Task: estimate the r²SCAN+rVV10 on rev-vdW-DF2 geometries result for an ordered monolayer of the phosphonic acid C18H39O3P (R-PO(OH)2 → RPO3* + H2, R = octadecyl) on Ag(111) (clean surface) (3.97 molecules/nm², 2 per cell) (remark: this kind of calculation missed its lab check; such changes were mostly too negative).
Answer: change in work function on coating 0.61 eV

Q: What does optB88-vdW on rev-vdW-DF2 geometries give for an ordered monolayer of the amine C8H19N (R-NH2 → RNH2*, R = octyl) on bare Nb(110) (4.34 molecules per nm², 1 per cell) (remark: this kind of calculation missed its lab check; such changes were mostly too negative; noisy by about 0.05 eV)?
A: The change in work function on coating is -2.58 eV.

Q: What does optB88-vdW on rev-vdW-DF2 geometries give for an ordered monolayer of the aminosilane C12H29NSi (O-H* + R-SiMe2(NMe2) → O-SiMe2R* + HNMe2, R = octyl) on hydroxylated wurtzite ZnO(0001), with 5.6 bridging OH per nm² (2.22 molecules per nm², 2 per cell) (remark: this kind of calculation missed its lab check; the polar slab has an unscreened field; such changes were mostly too negative)?
A: The change in work function on coating (the step in the vacuum level, with no band bending) is 0.66 eV.

Task: estimate the BEEF-vdW on rev-vdW-DF2 geometries result for an ordered monolayer of the phosphonic acid C12H27O3P (R-PO(OH)2 → RPO3H* + ½ H2, R = dodecyl) on Ti(0001) (clean surface) (3.37 molecules/nm², 1 per cell) (remark: this kind of calculation missed its lab check; r2SCAN+rVV10's magnetism here may be an artefact; such changes were mostly too negative; without spin, though the layer may be magnetic).
Answer: change in work function on coating -1.80 eV

Task: estimate the optB88-vdW on rev-vdW-DF2 geometries result for an ordered monolayer of the thiol C12H26S (R-SH → RS* + ½ H2, R = dodecyl) on bare θ-TaN(0001), ending in Ta (4.48 molecules per nm², 1 per cell) (remark: this kind of calculation missed its lab check; such changes were mostly too negative; noisy by about 0.05 eV).
Answer: change in work function on coating -1.96 eV

Task: estimate the BEEF-vdW on rev-vdW-DF2 geometries result for an ordered monolayer of the thiol C11H24OS (R-SH → RS* + ½ H2, R = 11-hydroxyundecyl) on bare RuAl(110) surface (3.99 molecules/nm², 1 per cell) (remark: this kind of calculation missed its lab check; r2SCAN+rVV10's magnetism here may be an artefact; such changes were mostly too negative).
Answer: change in work function on coating -1.05 eV

Q: What does optB88-vdW on rev-vdW-DF2 geometries give for an ordered monolayer of the phosphonic acid C12H11O3P (R-PO(OH)2 → RPO3H* + ½ H2, R = biphenyl-4-yl) on Au(111) (clean surface) (3.92 molecules/nm², 2 per cell) (remark: this kind of calculation missed its lab check; such changes were mostly too negative; noisy by about 0.05 eV; without the herringbone reconstruction)?
A: The change in work function on coating is -0.87 eV.

Task: estimate the BEEF-vdW on rev-vdW-DF2 geometries result for an ordered monolayer of the carboxylic acid C9H18O2 (R-COOH → RCOO* + H*, R = octyl, H* on a surface anion) on bare GaN(10-10) surface (4.06 molecules/nm², 2 per cell) (remark: this kind of calculation missed its lab check; such changes were mostly too negative).
Answer: change in work function on coating (the step in the vacuum level, with no band bending) -0.75 eV

Q: What does BEEF-vdW on rev-vdW-DF2 geometries give for an ordered monolayer of the thiol C7H8S (R-SH → RS* + ½ H2, R = benzyl) on Pt(111) (clean surface) (3.75 molecules/nm², 1 per cell) (remark: this kind of calculation missed its lab check; such changes were mostly too negative)?
A: The change in work function on coating is -1.88 eV.

Task: estimate the optB88-vdW on rev-vdW-DF2 geometries result for an ordered monolayer of the thiol C8H18S (R-SH → RS* + ½ H2, R = octyl) on bare Ni(111) (3.85 molecules per nm², 1 per cell) (remark: this kind of calculation missed its lab check; such changes were mostly too negative; noisy by about 0.05 eV).
Answer: change in work function on coating -1.33 eV

Task: estimate the optB88-vdW on rev-vdW-DF2 geometries result for an ordered monolayer of the thiol C12H26S (R-SH → RS* + ½ H2, R = dodecyl) on bare tetragonal W2N(001), of the β-Mo2N type (5.46 molecules per nm², 1 per cell) (remark: this kind of calculation missed its lab check; such changes were mostly too negative; noisy by about 0.05 eV).
Answer: change in work function on coating -0.84 eV

Task: estimate the BEEF-vdW on rev-vdW-DF2 geometries result for an ordered monolayer of the phosphonic acid C10H6F17O3P (R-PO(OH)2 → RPO3H* + ½ H2, R = 1H,1H,2H,2H-perfluorodecyl) on bare WC(0001), ending in W (2.73 molecules/nm², 1 per cell) (remark: this kind of calculation missed its lab check; such changes were mostly too negative).
Answer: change in work function on coating -0.47 eV

Q: What does BEEF-vdW on rev-vdW-DF2 geometries give for an ordered monolayer of the thiol C6HF5S (R-SH → RS* + H*, R = pentafluorophenyl, H* on a surface anion) on bare AlN(10-10) surface (4.32 molecules/nm², 2 per cell) (remark: this kind of calculation missed its lab check; such changes were mostly too negative)?
A: The change in work function on coating (the step in the vacuum level, with no band bending) is 1.19 eV.

Q: What does r²SCAN+rVV10 on rev-vdW-DF2 geometries give for an ordered monolayer of the amine C8H19N (R-NH2 → RNH2*, R = octyl) on Pd(111) (clean surface) (5.09 molecules/nm², 1 per cell) (remark: this kind of calculation missed its lab check; r2SCAN+rVV10's magnetism here may be an artefact; such changes were mostly too negative)?
A: The change in work function on coating is -3.25 eV.

Q: What does BEEF-vdW on rev-vdW-DF2 geometries give for an ordered monolayer of the carboxylic acid C7H5F9O2 (R-COOH → RCOO* + H*, R = 1H,1H,2H,2H-perfluorohexyl, H* on a surface anion) on bare (101) surface of anatase TiO2 (2.07 molecules/nm², 2 per cell) (remark: this kind of calculation missed its lab check; such changes were mostly too negative)?
A: The change in work function on coating (the step in the vacuum level, with no band bending) is -0.40 eV.

Task: estimate the BEEF-vdW on rev-vdW-DF2 geometries result for an ordered monolayer of the alkyne C12H5F17 (R-C≡CH → RCC* + ½ H2, R = 1H,1H,2H,2H-perfluorodecyl) on Al(111) (clean surface) (2.9 molecules/nm², 1 per cell) (remark: this kind of calculation missed its lab check; such changes were mostly too negative; a thicker slab binds a little more weakly).
Answer: change in work function on coating 0.43 eV

Task: estimate the rev-vdW-DF2 result for an ordered monolayer of the carboxylic acid C19H38O2 (R-COOH → RCOO* + ½ H2, R = octadecyl) on clean β-Mo2N (001) surface (5.54 molecules/nm², 1 per cell) (remark: this kind of calculation missed its lab check; r2SCAN+rVV10's magnetism here may be an artefact; such changes were mostly too negative).
Answer: change in work function on coating -1.05 eV

Task: estimate the rev-vdW-DF2 result for an ordered monolayer of the sulfonic acid C6H6O3S (R-SO3H → RSO3* + ½ H2, R = phenyl) on Ta(110) (clean surface) (5.21 molecules/nm², 2 per cell) (remark: this kind of calculation missed its lab check; such changes were mostly too negative; a packing with broken molecules is lower, so the layer may not last).
Answer: change in work function on coating -2.82 eV

Q: What does BEEF-vdW on rev-vdW-DF2 geometries give for an ordered monolayer of the sulfonic acid C18H38O3S (R-SO3H → RSO3* + H*, R = octadecyl, H* on a surface anion) on clean β-Ga2O3 (010) surface (1.46 molecules/nm², 1 per cell) (remark: this kind of calculation missed its lab check; such changes were mostly too negative)?
A: The change in work function on coating (the step in the vacuum level, with no band bending) is -0.68 eV.

Q: What does rev-vdW-DF2 give for an ordered monolayer of the aminosilane C16H37NSi (O-H* + R-SiMe2(NMe2) → O-SiMe2R* + HNMe2, R = dodecyl) on 4H-SiC(0001) slab whose top Si atoms each carry one OH (2.44 molecules/nm², 1 per cell) (remark: this kind of calculation missed its lab check; on the hexagonally stacked one of this polytype's two terraces; such changes were mostly too negative; the uncoated slab has two close forms, which differ in work function)?
A: The change in work function on coating (the step in the vacuum level, with no band bending) is -0.19 eV.

Task: estimate the r²SCAN+rVV10 on rev-vdW-DF2 geometries result for an ordered monolayer of the sulfonic acid C12H26O3S (R-SO3H → RSO3* + H*, R = dodecyl, H* on a surface anion) on bare tetragonal SrTiO3(001), TiO2-ended (2.2 molecules/nm², 2 per cell) (remark: this kind of calculation missed its lab check; such changes were mostly too negative).
Answer: change in work function on coating (the step in the vacuum level, with no band bending) 0.57 eV

Q: What does rev-vdW-DF2 give for an ordered monolayer of the phosphonic acid C2H7O3P (R-PO(OH)2 → RPO3H* + H*, R = ethyl, H* on a surface anion) on bare rutile SnO2(110) (4.66 molecules per nm², 2 per cell) (remark: this kind of calculation missed its lab check; sensitive to the slab's thickness; such changes were mostly too negative; not every molecule is bonded to the surface)?
A: The change in work function on coating (the step in the vacuum level, with no band bending) is -2.02 eV.

Task: estimate the rev-vdW-DF2 result for an ordered monolayer of the alcohol C4H10O (R-OH → RO* + H*, R = butyl, H* on a surface anion) on bare La2O3(0001) in its hexagonal polymorph (2.99 molecules/nm², 2 per cell) (remark: this kind of calculation missed its lab check; such changes were mostly too negative; includes a rearrangement of the surface).
Answer: change in work function on coating (the step in the vacuum level, with no band bending) -1.09 eV

Task: estimate the BEEF-vdW on rev-vdW-DF2 geometries result for an ordered monolayer of the alcohol C8H18O (R-OH → RO* + H*, R = octyl, H* on a surface anion) on bare RuO2(110) (2.55 molecules per nm², 1 per cell) (remark: this kind of calculation missed its lab check; r2SCAN+rVV10's magnetism here may be an artefact; such changes were mostly too negative; without spin, though the layer may be magnetic).
Answer: change in work function on coating -0.83 eV